With DFT-r2SCAN, we obtain for the H interstitial near the Al2O3/4H-SiC(0001) interface (3.7 Å into the amorphous Al2O3 from interface 1, the Si face, (0001), of 4H-SiC against Al2O3, bonded to 1 O at charge +1, bonded to 2 Al at charge -1) (remark: one site in one model; its depth differs with its charge; the same calculation in HSE06 missed its lab check) a disproportionation energy U_eff for 2 D^q → D^(q+1) + D^(q−1), q = 0 of -3.28 eV.

With DFT-PBEsol, we obtain for one Ru adatom at the A step of Pt(111), the step with a square microfacet (remark: the same calculation in r2SCAN+rVV10 missed its lab check on metal adatoms; the adatom is metastable, as it's lower once it enters or rearranges the surface) an adatom binding energy at the foot of the step, relative to the free atom (negative if bound) of -6.451 eV.

Calculations on the carbon-containing Σ = 7 (321)[-111] symmetrical tilt boundary in face-centred cubic Rh (interstitial solute, N/A = 3.7 nm⁻²) with DFT-r2SCAN yield a closest C-Rh approach of 1.96 Å, a Bader charge qB of the C impurity of -0.52 e and an extra boundary-normal displacement of the grains compared with the clean boundary (positive = expansion) of 0.25 Å.

With B3LYP-D4/C-PCM with no outer waters, we obtain for aqueous [Si(C2O4)(OH)4]²⁻ (octahedral, singlet, ligand bound by 2 carboxyl O; ligand, in any protonation state: oxalate) a silicon–carboxyl oxygen bond length of 1.941 Å, a min. bond length (Si-OH) of 1.741 Å and a longest Si–OH bond length of 1.752 Å.

Calculations on an O vacancy holding one H (charge 0; as H on metal; the missing O was bonded to 4 Zn; nearest metals Zn at 1.9 Å, Zn at 1.9 Å, Zn at 1.9 Å, Zn at 2.7 Å and Zn at 2.9 Å) in a-Ga-Zn-O (cation ratio Ga:Zn = 1:5) with HSE06 on r2SCAN geometries (remark: not checked against measurements; a learned potential made the glass; it may ionize in a larger cell; this form is never the stable one in HSE06) yield an overall ESR hyperfine broadening from In, Ga and H nuclei (standard deviation σ) of 2.8 mT, a standard deviation of the full EPR spectrum due to In, Ga and H hyperfine splittings excluding the largest-contributing nucleus of 2.1 mT and a spin delocalization (participation ratio, fraction of the ~150-atom cell) of 0.049.

With PBE0-D3(BJ)//ωB97X-D3(BJ), we obtain for the entrance complex for the WF4 + HF abstraction channel of the gas-phase H + WF5 reaction (spin multiplicity 1) (remark: not checked against measurements; strong spin-orbit coupling is left out) a 298 K enthalpy referenced to the isolated reactants of -197.9 kJ mol⁻¹.

With DD-r2SCAN, we obtain for interstitial H next to interstitial O in beta-Si3N4 (P63/m) (net spin 1 μB at charge 0 and 0 μB at charge -1, in a metastable form at charge 0) (remark: one charge is never the lowest (negative U); such values missed their lab check) a vertical photoluminescence energy for electron capture at charge 0 of 3.77 eV and a vertical photoionisation energy for hole release from charge state 0 of 3.18 eV.

Calculations on dissociation of adsorbed SiH2Br into SiH2* and Br* on Si-terminated Mo3Si(110) with optB88-vdW//rev-vdW-DF2 (remark: not checked against measurements) yield a reaction energy with each species adsorbed separately of -0.17 eV.

With DFT (LDA), we obtain for wurtzite AlN with Y on 33.3% of the cation sites ((0001) film at +2% biaxial strain, one quasi-random Al32Y16N48 cell) (remark: not checked against measurements) an a lattice parameter of 3.391 Å and a lattice constant c of 4.989 Å.

With transition-state theory with Eckart tunneling on ωB97M-V//ωB97X-D3(BJ), we obtain for the oxidative addition reaction Pt(CH3)2(CO) + HCl → PtH(CH3)2Cl(CO) in the gas phase (remark: this method missed its lab check on rates; overstated, as the saddle lies below the reactants; may be far slower at low pressure) a log10 of the ratio of reaction rate to collision rate at 100 °C in the high-pressure limit of -4.2, a log10 of the ratio of reaction rate to collision rate at 200 °C in the high-pressure limit of -4.2, a log10 of the ratio of reaction rate to collision rate at 300 °C in the high-pressure limit of -4.1 and a log10 of the ratio of reaction rate to collision rate at 400 °C in the high-pressure limit of -4.0.

With ωB97X-D3(BJ), we obtain for the reactant complex of the gas-phase oxidative addition Rh(MeCp) + HCl → RhH(MeCp)Cl (triplet spin state) an entropy relative to the separated reactants at 298 K and 1 bar of -113.2 J/(mol K), a q_Hirshfeld (first reactant fragment) of -0.16 e and a net spin population on the first reactant fragment of 1.94.

Calculations on the gas-phase reaction PbH4 → PbH2 + H2 with transition-state theory on PBE0-D3(BJ) (remark: not checked against measurements) yield a lg(k∞/s⁻¹) at T = 200 °C of -3.6, a lg(k∞/s⁻¹) at T = 300 °C of -0.4 and a lg(k∞/s⁻¹) at T = 400 °C of 1.8.

With HSE06 ΔSCF, we obtain for an O atom (bonded to 1 H at 0.99 Å, 1 Ga at 1.88 Å and 1 In at 2.23 Å; bonded to the added H; 3.8 Å into the amorphous InGaZnO4 from the interface) at interstitial H (charge +1; 4.7 Å into the amorphous InGaZnO4 from the interface) in a stack of amorphous Al2O3/amorphous InGaZnO4 heterostructure (remark: atoms' shifts narrowly missed their lab check; one small model of the interface; includes a wider rearrangement of the stack; not converged with the cell's size) an O 1s core-level shift (CLS) referenced to the same atom in the defect-free cell of 1.73 eV.

Calculations on a Ga atom (bonded to 4 O; 3.22 Å from the defect) at an O vacancy holding one H (charge +1; as H on metal; the missing O was bonded to 1 In, 1 Ga and 2 Zn; nearest metals Ga at 1.9 Å, Zn at 2.0 Å, In at 2.1 Å, Zn at 2.6 Å and Ga at 3.5 Å) in melt-quenched amorphous InGaZnO4 (quench rate 270 K/ps) with LAK on r2SCAN geometries (remark: such values missed their lab check; a learned potential made the glass; the sign means little, as η is near 1) yield a ⁷¹Ga quadrupolar coupling constant C_Q of -20.2 MHz.

Calculations on the reaction Al(CH3)3(g) + 1/3 [CuCl]3(g) → Cu(s) + Al(CH3)2Cl(g) + CH3(g) with rev-vdW-DF2 (remark: this method missed its lab check, putting depositions too far uphill) yield an electronic reaction energy ΔEr of 0.36 eV, a reaction free energy at 200 °C with each gas at 1 bar of -0.12 eV, a reaction free energy at 300 °C with each gas at 1 bar of -0.21 eV and a reaction free energy at 400 °C with each gas at 1 bar of -0.30 eV.

With scalar-relativistic r2SCAN, we obtain for an isolated pair of neutral As and Tl atoms (lowest electronic state found, spin-unrestricted) a total spin squared ⟨S²⟩ at an interatomic distance of 0.35 Å of 2.01, a total spin squared ⟨S²⟩ at an interatomic distance of 0.4 Å of 1.00, a total spin squared ⟨S²⟩ at an interatomic distance of 0.45 Å of 2.02, a total spin squared ⟨S²⟩ at an interatomic distance of 0.5 Å of 2.01, a total spin squared ⟨S²⟩ at an interatomic distance of 0.6 Å of 2.01 and a total spin squared ⟨S²⟩ at an interatomic distance of 0.7 Å of 2.00.

Calculations on Be-site Y in wurtzite BeO with r2SCAN with HSE06 band edges (remark: the carriers may be the host's own; such peaks were too low in GaN; this method missed its lab check on levels) yield an emission peak energy for radiative hole capture in charge state 0 of 6.71 eV.

Calculations on Sb-site C in zinc-blende GaSb (-1 charge state, 1 × 10²⁰ defects per cm³, at 300 K within the relaxation time approximation, excluding scattering by free carriers) with PBEsol (partly with r2SCAN force constants) + T-matrix and Boltzmann transport (remark: the same calculation in r2SCAN missed its lab check on dopants that give free carriers; the defect's scattering is probably a little low; the host's gap nearly or wholly closes in this functional) yield a phonon frequency at 50% cumulative lattice thermal conductivity of 0.96 THz and a phonon MFP Λ at κ_cum/κL = 50% of 450 nm.

With r2SCAN+rVV10, we obtain for a single Cu adatom on Ru(0001) with Ge in a quarter of its top layer (remark: this method missed its lab check on metal adatoms; the slab's magnetism may be an artefact; the added element's arrangement is assumed) a ΔE_ads from the free atom (negative = exothermic) of -3.296 eV.

Calculations on an α-In2Se3-structured Ga2Se3 single layer (under +2% biaxial strain, relaxed from a polar initial structure, fourfold-coordinated metal at the bottom and sixfold-coordinated metal on top) with PBEsol with spin-orbit coupling (remark: not checked against measurements) yield a calculated Eg of 0.87 eV.

Calculations on the gas-phase dissociative ionization e⁻ + ZnMe(nBu) → Zn(nBu)⁺ + CH3 + 2 e⁻ with PBE0-D3(BJ)//ωB97X-D3(BJ) (remark: not checked against measurements) yield a reaction threshold energy from thermochemistry at 0 K of 9.74 eV.

Calculations on tungsten (110) surface, bare before adsorption, with 14.2 × 10¹⁴ H atoms/cm² adsorbed (in-plane supercell area: 0.85 nm2) with r2SCAN+rVV10 yield a Q_Bader (mean, before modification) of surface W that ends up bonded to 3 added H of -0.07 e, a mean Bader charge of surface W bonded to 3 added H, after modification of 0.40 e, a mean W–W back-bond length before modification, for back bonds that stay intact, surface W bonded to 3 of the added H of 2.717 Å and an average backbond length to W after the modification for surface W bound to 3 of the added H (intact backbonds only) of 2.728 Å.

Calculations on F on O's site next to a vacancy of Al in α-Al2O3 (R-3c) (in its lowest form at each charge) with DD-r2SCAN (remark: the supercell may bias an open shell's anisotropy; not checked against measurements) yield a strain derivative of the defect formation energy, dE_f/dε, for biaxial tension in the (001) plane, q = -1, EF at the VBM of -148 meV/%, a strain derivative of the defect formation energy for uniaxial stress along [100] (tensile strain positive), charge state -1, EF at the VBM, minimum over defect orientations of -56 meV/% and a max ∂E_form/∂ε for [100] uniaxial stress, tension positive, maximum taken over orientations, charge state q = -1, εF = VBM of -45 meV/%.

Calculations on the TiBr4/Ge(100) adsorption system, bare p(2×2) substrate with buckled dimers (molecular adsorption, coverage 0.78 nm⁻²) with rev-vdW-DF2//r2SCAN+rVV10 (remark: the same calculation in r2SCAN+rVV10 missed its lab check) yield an adsorption energy (negative if bound) of -1.12 eV.

Calculations on a homonuclear pair of neutral oxygen atoms in isolation (lowest electronic state found, relative to the separated-atom limit) with scalar-relativistic ωB97M-V (remark: not checked against measurements) yield an interaction energy at a separation of 0.3 Å of 687.3 eV, an interaction energy at a separation of 0.35 Å of 479.9 eV, an interaction energy at a separation of 0.4 Å of 335.1 eV, an interaction energy at a separation of 0.45 Å of 233.8 eV, an interaction energy at a separation of 0.5 Å of 163.4 eV and an interaction energy at a separation of 0.6 Å of 79.52 eV.

Calculations on an additional N atom in a-TiSi (in one cell, at the highest saddle of the easiest endless path, with nearby atoms Si 1.77, Ti 2.00, Ti 2.04, Ti 2.16, Ti 2.34 Å away, without zero-point energy) with PBEsol on rescaled r2SCAN geometries (remark: not checked against measurements; for H in metallic glasses such barriers are mostly above the measured ones; a learned potential made the glass) yield an energy barrier to permeation per permeating atom measured from gas-phase N2 of -0.16 eV and an Ea,diff of 2.25 eV.

With LAK on r2SCAN geometries, we obtain for the nearest metal to an H on metal at an O vacancy holding one H (charge -1; with two electrons trapped on metals) in a-In–Ga–Zn–O with cation ratio In:Ga:Zn = 2:1:1 (remark: such values missed their lab check; a learned potential made the glass; most sites may ionize in a larger cell; some sites include a lasting rearrangement of the glass; most sites are probably less stable than at charge +1) a mean absolute ⁶⁷Zn quadrupolar coupling constant C_Q over 6 sites where that atom is Zn of 16.7 MHz, a minimum magnitude of the ⁶⁷Zn quadrupolar coupling constant C_Q over 6 sites where that atom is Zn of 6.5 MHz, a maximum magnitude of the ⁶⁷Zn quadrupolar coupling constant C_Q over 6 sites where that atom is Zn of 24.7 MHz and a 1σ spread in the magnitude of C_Q(⁶⁷Zn) across 6 Zn sites of 6.1 MHz.

Calculations on a free-standing (011) film of 8 cation layers cut from polar orthorhombic (Pca21) ZrO2 (polar axis c, with 1 × (O replaced by N on the positive face and H⁺ added on the negative face) per 38 Å² cell) with r2SCAN on r2SCAN+rVV10 geometries (remark: not checked against measurements; rough, as the bare film leaves this phase) yield a reaction energy ΔEr of the bare film with NH3, releasing H2O, per pair of charges placed on the faces (negative if exothermic) of 2.377 eV.

With B2GP-PLYP-D3(BJ)//ωB97X-D3(BJ), we obtain for the gas-phase dissociative electron attachment e⁻ + Ir(iPr-amd)(CO) → Ir(CO) + iPr-amd⁻ (iPr-amd: N,N'-diisopropylacetamidinato) (remark: not checked against measurements) a reaction threshold energy from thermochemistry at 0 K of 1.97 eV.

Calculations on the reaction [C5H7O2]* + Mo(cht)(CO)3 → [C5H7O2]Mo(cht)(CO)2* + CO (Mo(cht)(CO)3 = tricarbonyl(cycloheptatriene)molybdenum) at a full inhibitor layer of acetylacetone (enol) (bound by Hacac → C5H7O2* + ½ H2; 3.3 per nm²) on bare (110) face of molybdenum (1.54 nm² supercell, gas pressure 10 Pa) with transition-state theory on optB88-vdW//r2SCAN+rVV10 (remark: not checked against measurements; an unconfirmed saddle; with estimated vibrations) yield an Arrhenius activation energy at 250 °C, relative to the adsorbed state of 1.98 eV, a log10[k(250 °C)/s⁻¹] for the adsorbed precursor state reacting of -9.4, a log10 of the rate constant of the reverse reaction in s⁻¹ at 250 °C of 12.2 and a log10 of the reaction probability per surface collision at 250 °C of -20.6.

With optB88-vdW//r2SCAN+rVV10, we obtain for an inhibitor layer of butanal (bound by butanal → C4H7O* + ½ H2) on pristine TiN(100) (1.78 nm² periodic slab model) (remark: r2SCAN+rVV10 missed its lab check on layers' densities and losses) a reaction energy per additional molecule on increasing the coverage from 0 to 0.6 nm⁻² of -1.39 eV, a reaction energy per additional molecule on increasing the coverage from 0.6 to 1.1 nm⁻² of -1.50 eV, a reaction energy per additional molecule on increasing the coverage from 1.1 to 2.2 nm⁻² of -1.57 eV, a reaction energy per additional molecule on increasing the coverage from 2.2 to 2.8 nm⁻² of -1.56 eV, a reaction energy per additional molecule on increasing the coverage from 2.8 to 3.9 nm⁻² of -1.40 eV and a reaction energy per additional molecule on increasing the coverage from 3.9 to 4.5 nm⁻² of -1.07 eV.

Calculations on C-site Zn in 4H-SiC (polytype 4H, C h-site, defect charge +1, spin 2S = 3, no carrier-phonon scattering, N_def = 1×10²⁰ cm⁻³, orientational average) with HSE06 (partly with r2SCAN force constants) + T-matrix and Boltzmann transport (remark: the same calculation in r2SCAN missed its lab check on dopants that give free carriers; the defect's scattering is probably a little low; leaves out scattering by the defect's spin or reorientation; from a small supercell, whose images affect the defect strongly) yield a κ_lat(200 K) of 270 W m⁻¹ K⁻¹, a κ_lat(400 K) of 133 W m⁻¹ K⁻¹ and a κ_lat(600 K) of 93.2 W m⁻¹ K⁻¹.